Calculated properties

At the PBEsol level, In2Ga2N3As (Cm) shows a ΔH_f of -0.04 eV/atom.